{"compound": "hexagonal BaRh6Ge4", "space_group": "P-6m2, #187", "system": "neutral antisite Rh on the Ge sublattice (9-fold site), 33 atoms per supercell", "method": "HSE12s", "N(E) within ~0.4 eV of EF [states/eV per atom]": 0.477}
{"compound": "orthorhombic Ag2ZnGeSe4", "space_group": "Fmm2, #42", "method": "optPBE-vdW", "calculated VBM–CBM gap [eV]": 0.00}
{"compound": "orthorhombic CdZnS2", "space_group": "Pmn2_1, #31", "system": "(110) surface plane, thickness t = 13.7 Å", "method": "N12-SX", "electron affinity χ [eV]": 3.55}
{"compound": "rhombohedral SrAu2Cu", "space_group": "R-3m, #166", "system": "(11-20) surface plane, thickness t = 11.1 Å", "method": "DFT-LDA", "workfunction [eV]": 3.98}
{"compound": "LaAgOSe", "space_group": "P4/nmm", "system": "neutral He interstitial, 32-atom cell", "method": "r²SCAN-L", "calculated largest eigenvalue gap in the neighborhood of the Fermi level [eV]": 1.625, "calculated HOMO-LUMO energy gap ΔEHL [eV]": 1.625}
{"compound": "tetragonal Zr4CoAg", "space_group": "P4/mcc, #124", "method": "DFT (PBEsol)", "formation energy [eV/atom]": -0.18}
{"compound": "BaRuZnP", "system": "(100) film, about 8 Å thick (on the ordered crystal's own axes), with Fe for the outermost Ru", "method": "hybrid DFT (HSE06)", "N(E) within ~0.2 eV of EF [states/eV per atom]": 0.303, "DOS spin polarization near EF [%]": 10.34, "maximum spin magnetic moment on a single atom [μ_B]": 2.533}
{"compound": "Sr3Ni4Cu4", "space_group": "I-42m", "system": "Au substituting for Cu, 1 in 12", "method": "HISS", "N(E) within ~0.4 eV of EF [states/eV per atom]": 0.202}